DFT results

With r²SCAN, we obtain for vanadium on the Mn site (14-fold site) in Au₄Mn₃ (I4/mmm) (1/15 substitution) (remark: not the ground state) a substitution energy of 0.74 eV. With HSE12, we obtain for the (110) surface of Ta2Pd (Fmmm) (13.8 Å film) an average DOS within approximately ±0.2 eV of the Fermi level of 0.531 states/eV per atom. With r²SCAN, we obtain for ordered Cd₀.₅Zn₀.₅O (P3m1) an E_form of -1.37 eV/atom. Calculations on InTi₂N (112̄0) (R3m) (slab thickness = 6.1 Å) with HSE06 yield an average DOS within approximately ±0.2 eV of the Fermi level of 0.408 states/eV per atom. With PBEsol, we obtain for CuAg₄La₅ (101) (P4/mmm) (slab thickness = 14.5 Å) a WF of 3.27 eV. With r²SCAN, we obtain for NbVMo2 (Fm-3m) a V/N of 15.5 A^3/atom. Calculations on a neutral V vacancy in Cr2MoVO6 (R3) (40-atom cell) with PBEsol yield an average outward displacement of the defect's nearest neighbors of 0.101 Å and a greatest distance moved by any host atom of 0.218 Å. Calculations on the (11-20) surface of ZrAuCu (P-6m2) (6.7 Å film) with r²SCAN yield an average DOS within approximately ±0.2 eV of the Fermi level of 1.006 states/eV per atom. Calculations on Zr4TiZn (Cmmm) with r²SCAN yield a cell length a of 4.383 Å, a unit cell dimension b of 12.97 Å, a lattice constant c of 4.342 Å, a volumetric mass density of 6.432 g/cm3, an average distance from each atom to its closest neighbor of 2.994 Å and a minimum distance between any two atoms of 2.987 Å. With r²SCAN, we obtain for ordered Cd₀.₈Zn₀.₂S (100) (Imm2) (slab thickness = 8.1 Å) an ionization potential of 6.27 eV. With HSE06, we obtain for In substituting for Cd (site 3 of 3) in MgCd5Te6 (P2) (1 in 10) (remark: doubtful) a net spin magnetization integrated over the cell of 0.000 Bohr magnetons and a maximum atom-resolved spin moment of 0.000 Bohr magnetons. Calculations on Y₂SSe₂ (010) (Immm) (slab thickness = 5.6 Å) with WC (remark: doubtful: it includes the strain energy of another functional's geometry) yield a surface formation energy of 0.40 J m⁻². Calculations on NiMnSe₂ (P3̄m1) with PBEsol+DMFT yield a highest long-lived on-site d-electron moment in the paramagnetic (PM) phase of 4.226 Bohr magnetons and an instantaneous d-shell moment (maximum over sites) of 4.301 Bohr magnetons. With BEEF-vdW, we obtain for Mg on the In site (Mg_In) (8-fold site) in In₃Zn₈La₃ (C2/m) (1/6 substitution) (remark: doubtful: it includes the strain energy of another functional's geometry) a substitution energy of 0.08 eV. Calculations on Se on the Cl site (Se_Cl) in ZnAg₂Cl₄ (I4̄) (3.12% Se substitution) with r²SCAN yield a net spin magnetization integrated over the cell of 1 Bohr magnetons and a maximum atom-resolved spin moment of 0.361 Bohr magnetons. Calculations on CuCo₈ (I4/mmm) with HSE06 yield a computed band gap of 0.00 eV. Calculations on Ba6Pt2Au (P-31m) with PET-MAD-S 1.6 (machine-learned potential) yield a second-order elastic constant C44 of 7.60 GPa, a Hill-averaged Poisson ratio of 0.316, a speed of sound (longitudinal, polycrystalline) of 2.308 km/s, a polycrystalline transverse sound velocity of 1.197 km/s and an elastic-constant Debye temperature TD of 111.6 K. Calculations on Mn on the Cu site (Mn_Cu) (site 1 of 2) in Ga₆Cu₆Zr (Immm) (16.7% Mn substitution) with HISS yield an average DOS within approximately ±0.4 eV of the Fermi level of 0.218 states/eV per atom, a spin polarization ratio near the Fermi energy of -12.80 %, a net spin magnetization integrated over the cell of 4.242 Bohr magnetons and a maximum atom-resolved spin moment of 4.142 Bohr magnetons. Calculations on a neutral Rh vacancy (V_Rh) (site 3 of 4) in PtRh₉Ru₂ (P4/mmm) (48-atom host supercell, chemical potentials taken from the elemental phases) with PBEsol yield a defect formation energy of 2.35 eV. Calculations on InGa2P2As (P3m1) with r²SCAN yield a computed widest band gap in the vicinity of the Fermi level of 1.059 eV and a computed electronic gap between occupied and empty levels of 1.059 eV. With r²SCAN, we obtain for Si on the As site (Si_As) in MgCaK₂As₂ (P4̄m2) (1/8 substitution) a substitution energy of 2.85 eV. Calculations on Mn on the Al site (Mn_Al) in AlTa₂C MAX phase (12.5% Mn substitution) with LDA yield an average DOS within approximately ±0.4 eV of the Fermi level of 0.388 states/eV per atom, a spin polarization ratio near the Fermi energy of -0.05 %, a net spin magnetization integrated over the cell of 2.736 Bohr magnetons and a maximum atom-resolved spin moment of 2.693 Bohr magnetons. With PBEsol+DMFT, we obtain for Mg on the Ti site (Mg_Ti) (site 1 of 2) in AlCrTi₄C₂ (P6̄m2) (25% Mg substitution) a highest long-lived on-site d-electron moment in the paramagnetic (PM) phase of 4.248 Bohr magnetons and an instantaneous d-shell moment (maximum over sites) of 4.358 Bohr magnetons. With r²SCAN+D3(BJ), we obtain for B on the O site (B_O) in Cu₆YO₈ (Fm3̄m) (1/32 substitution) (remark: doubtful: it includes the strain energy of another functional's geometry) a substitution energy of 0.07 eV.